{"compound": "diamond cubic Si", "space_group": "Fd-3m", "system": "Sn on Si's site next to interstitial Cu, charge 0, spin 1/2, about C2v symmetry, nucleus: Si with 4 Si at 2.35 to 2.36 Å, 4.8 Å from the atom with the most spin, mean of 2 alike", "method": "PBEsol on HSE06 geometries", "remark": "probably depends on the cell's size; the isotropic part lacks core polarization", "isotropic hyperfine interaction with the ²⁹Si nucleus [MHz]": -68.4, "anisotropic HF interaction constant b for ²⁹Si (defined by A∥ = a + 2b) [MHz]": -2.23}
{"compound": "4H-carborundum", "system": "P_C-F_C, 4H polytype, charge +1, spin 1/2, on the quasi-cubic site of C and the quasi-cubic site of C, about C1 symmetry, nucleus: Si with 3 C at 1.86 to 1.88 Å, with the most spin", "method": "r²SCAN on HSE06 geometries", "remark": "the isotropic part lacks core polarization", "isotropic hyperfine interaction with the ²⁹Si nucleus [MHz]": -424, "anisotropic HF interaction constant b for ²⁹Si (defined by A∥ = a + 2b) [MHz]": -54.7}